Ru4TiZr5 in P4/mmm, no. 123 was studied in r²SCAN, where its V/N equals 18 Å3/atom.